Within r2SCAN meta-GGA, Fe2NiGa4 [I4/mmm] is found to have a volumetric mass density of 7.78 g/cm³, a decomposition energy ΔE$_d$ (compound minus competing phases) of 69 meV atom⁻¹, an E$_{coh}$ per atom of 3.77 eV per atom and a N(E$_F$) of 0.16 per eV per atom.
Within r2SCAN meta-GGA, LaAuRuO4 [Pbam] is found to have a volumetric mass density of 8.22 g/cm³, a decomposition energy ΔE$_d$ (compound minus competing phases) of 97 meV atom⁻¹ and an E$_{coh}$ per atom of 5.43 eV per atom.
Within r2SCAN+rVV10, GeRu$_2$O$_7$ [Fmmm, #69] is found to have a volumetric mass density of 4.94 g/cm³, a decomposition energy ΔE$_d$ (compound minus competing phases) of 130 meV atom⁻¹ and an E$_{coh}$ per atom of 4.93 eV per atom.
As measured, PdSi (MnP type, Pnma) has a density of 7.76 g/cm³. Within r2SCAN meta-GGA, MnP-type PdSi [Pnma, #62] (NSP calculation) is found to have a volumetric mass density of 7.56 g/cm³, an E$_{coh}$ per atom of 4.89 eV per atom and a N(E$_F$) of 0.249 per eV per atom.
Within DFT (PBEsol), Hf$_3$V$_2$C$_2$ [I4/mmm, #139] is found to have a volumetric mass density of 11.00 g/cm³, a decomposition energy ΔE$_d$ (compound minus competing phases) of 163 meV atom⁻¹ and a N(E$_F$) of 0.70 per eV per atom.
Within r2SCAN meta-GGA, Li3BiO4 [P42/mnm] is found to have a volumetric mass density of 6.06 g/cm³, a decomposition energy ΔE$_d$ (compound minus competing phases) of -39 meV atom⁻¹ and an E$_{coh}$ per atom of 3.96 eV per atom.
Within r2SCAN+U, PtAu$_2$CrO$_6$ [Pc, #7] is found to have a volumetric mass density of 9.97 g/cm³, a decomposition energy ΔE$_d$ (compound minus competing phases) of 30 meV atom⁻¹ and a N(E$_F$) of 0.30 per eV per atom.
In experiments on Ga2Se (phase not stated), the density is 5.02 g/cm³. Within r2SCAN+rVV10, Ga$_2$Se [P$\bar{1}$, #2] is found to have a volumetric mass density of 5.33 g/cm³, a decomposition energy ΔE$_d$ (compound minus competing phases) of 48 meV atom⁻¹, an E$_{coh}$ per atom of 3.32 eV per atom and a N(E$_F$) of 0.12 per eV per atom.
Be$_6$SiC$_4$ [R3m, #160] was studied in r2SCAN meta-GGA, where its volumetric mass density equals 2.59 g/cm³, its decomposition energy ΔE$_d$ (compound minus competing phases) equals 119 meV atom⁻¹ and its E$_{coh}$ per atom equals 5.44 eV per atom.
Within r2SCAN meta-GGA, Mg2Cr3VS8 [R-3m] is found to have a volumetric mass density of 3.20 g/cm³, a decomposition energy ΔE$_d$ (compound minus competing phases) of 19 meV atom⁻¹ and an E$_{coh}$ per atom of 4.27 eV per atom.
Pt$_4$CuSb$_3$ [Cmcm, #63] was studied in r2SCAN+rVV10, where its volumetric mass density equals 13.06 g/cm³, its decomposition energy ΔE$_d$ (compound minus competing phases) equals 61 meV atom⁻¹, its E$_{coh}$ per atom equals 4.93 eV per atom and its N(E$_F$) equals 0.42 per eV per atom.
Bi$_3$InTe$_6$ [C2/m, #12] was studied in r2SCAN+rVV10, where its volumetric mass density equals 7.33 g/cm³, its decomposition energy ΔE$_d$ (compound minus competing phases) equals 14 meV atom⁻¹ and its E$_{coh}$ per atom equals 2.82 eV per atom.
Ag$_2$TaXeF$_{11}$ [P1, #1] was studied in r2SCAN+rVV10, where its volumetric mass density equals 5.43 g/cm³, its decomposition energy ΔE$_d$ (compound minus competing phases) equals 54 meV atom⁻¹ and its E$_{coh}$ per atom equals 3.65 eV per atom.
Within r2SCAN+rVV10, GaNbWS$_5$ [P$\bar{1}$, #2] is found to have a volumetric mass density of 5.77 g/cm³, a decomposition energy ΔE$_d$ (compound minus competing phases) of 63 meV atom⁻¹, an E$_{coh}$ per atom of 5.16 eV per atom and a N(E$_F$) of 0.08 per eV per atom.
Measurements on Ga2S3 (Cc) find a cohesive energy of 3.92 eV per atom (heats of formation). Measurements on Ga2S3 (α, monoclinic, Cc) find a density of 3.74 g/cm³. monoclinic Ga2S3 [Cc] (no spin) was studied in r2SCAN+rVV10, where its volumetric mass density equals 3.67 g/cm³ and its E$_{coh}$ per atom equals 3.87 eV per atom.
Within r2SCAN meta-GGA, Hf$_2$Ti$_2$C$_3$ [C2/m, #12] is found to have a volumetric mass density of 8.91 g/cm³, a decomposition energy ΔE$_d$ (compound minus competing phases) of 13 meV atom⁻¹, an E$_{coh}$ per atom of 7.38 eV per atom and a N(E$_F$) of 0.34 per eV per atom.
Within DFT (PBEsol), Sr2NiGa5Si [Cmcm] is found to have a volumetric mass density of 5.77 g/cm³ and a N(E$_F$) of 0.40 per eV per atom.
BaLa$_2$Se$_4$ [I$\bar{4}$2d, #122] was studied in r2SCAN meta-GGA, where its volumetric mass density equals 6.02 g/cm³, its decomposition energy ΔE$_d$ (compound minus competing phases) equals 14 meV atom⁻¹ and its E$_{coh}$ per atom equals 5.22 eV per atom.
Within r2SCAN meta-GGA, In$_5$Si$_2$ [P3m1, #156] is found to have a volumetric mass density of 5.90 g/cm³, an E$_{coh}$ per atom of 3.04 eV per atom and a N(E$_F$) of 0.28 per eV per atom.
NbSiO$_4$ [P1, #1] was studied in r2SCAN meta-GGA, where its volumetric mass density equals 3.81 g/cm³, its decomposition energy ΔE$_d$ (compound minus competing phases) equals 39 meV atom⁻¹, its E$_{coh}$ per atom equals 6.61 eV per atom and its N(E$_F$) equals 0.07 per eV per atom.
Y$_2$VO$_5$ [P2$_1$2$_1$2$_1$, #19] was studied in r2SCAN+U, where its volumetric mass density equals 5.03 g/cm³ and its decomposition energy ΔE$_d$ (compound minus competing phases) equals 52 meV atom⁻¹.
Si2Se3 [P-1] was studied in r2SCAN+rVV10, where its volumetric mass density equals 3.36 g/cm³, its decomposition energy ΔE$_d$ (compound minus competing phases) equals 16 meV atom⁻¹ and its E$_{coh}$ per atom equals 3.99 eV per atom.
In$_2$IrO$_5$ [C2/c, #15] was studied in r2SCAN meta-GGA, where its volumetric mass density equals 8.41 g/cm³, its decomposition energy ΔE$_d$ (compound minus competing phases) equals 118 meV atom⁻¹ and its E$_{coh}$ per atom equals 4.66 eV per atom.
When Ti2O3 (corundum, R-3c) is measured, the density is 4.49 g/cm³. Ti$_2$O$_3$ [C2/c, #15] was studied in r2SCAN+U+rVV10, where its volumetric mass density equals 4.49 g/cm³.
In the lab, S (octahedral (orthorhombic), Fddd) shows a density of 2.07 g/cm³ (273 K). S [P3$_1$21, #152] was studied in r2SCAN+D4, where its volumetric mass density equals 2.10 g/cm³ and its decomposition energy ΔE$_d$ (compound minus competing phases) equals 42 meV atom⁻¹.
TiGeMoO$_6$ [P$\bar{4}$2$_1$m, #113] was studied in r2SCAN+U, where its volumetric mass density equals 5.52 g/cm³, its decomposition energy ΔE$_d$ (compound minus competing phases) equals 30 meV atom⁻¹ and its N(E$_F$) equals 0.02 per eV per atom.
SbO(AsO$_4$) [P2$_1$2$_1$2$_1$, #19] (NSP calculation) was studied in r2SCAN+rVV10, where its volumetric mass density equals 4.69 g/cm³ and its E$_{coh}$ per atom equals 4.31 eV per atom.
Within r2SCAN meta-GGA, TiNbCrMnNi [P4/nmm] is found to have a volumetric mass density of 7.50 g/cm³, a decomposition energy ΔE$_d$ (compound minus competing phases) of 53 meV atom⁻¹, an E$_{coh}$ per atom of 4.62 eV per atom and a N(E$_F$) of 0.44 per eV per atom.
Within r2SCAN meta-GGA, GaAlO$_3$ [R$\bar{3}$, #148] is found to have a volumetric mass density of 5.30 g/cm³, a decomposition energy ΔE$_d$ (compound minus competing phases) of 13 meV atom⁻¹ and an E$_{coh}$ per atom of 5.68 eV per atom.
Within r2SCAN meta-GGA, Cu2IBr [I-42d] is found to have a volumetric mass density of 5.58 g/cm³, a decomposition energy ΔE$_d$ (compound minus competing phases) of 39 meV atom⁻¹ and an E$_{coh}$ per atom of 2.85 eV per atom.
Within r2SCAN+rVV10, Ag$_2$ZnSnS$_3$ [C2/c, #15] is found to have a volumetric mass density of 5.33 g/cm³, a decomposition energy ΔE$_d$ (compound minus competing phases) of 81 meV atom⁻¹ and an E$_{coh}$ per atom of 3.38 eV per atom.
Experimentally, Ca3B2N4 (β, cubic, Im-3m) has a density of 2.511 g/cm³ (calculated from X-ray cell). Ca$_3$B$_2$N$_4$ [Pm$\bar{3}$m, #221] (NSP calculation) was studied in r2SCAN meta-GGA, where its volumetric mass density equals 2.59 g/cm³ and its E$_{coh}$ per atom equals 5.53 eV per atom.